r2SCAN-D4//PBE0-D3(BJ) gives the gas-phase reaction Al(N(CH3)2)(CH3)2 → Al(N(CH3)2)(CH3) + CH3 (remark: not checked against measurements) a reaction enthalpy at 298 K of 322.0 kJ mol⁻¹.